Computed values

| Formula | Case | Method | Remark | Length of the new Ge-Ge bond in the product (shorter of two) [Å] | Length of the new Ge-Ge bond in the product (longer of two) [Å] |
|---|---|---|---|---|---|
| bare Ge(100), with buckled dimers (p(2×2)) | reaction Ge2H6 → GeH3* + GeH3*, 1.28 nm² cell | r²SCAN+rVV10 | other bonds change too | 2.42 | 2.70 |
| hydrogen-passivated (2×1) reconstruction of the silicon (001) surface, outside the reaction site | reaction Ge2H6(g) → GeH3* + GeH3* (dissociative adsorption) at neighbouring atoms of two dimers in one row (bare Ge and bare Ge), 2.36 nm² cell | r²SCAN+rVV10 | - | 2.41 | 2.42 |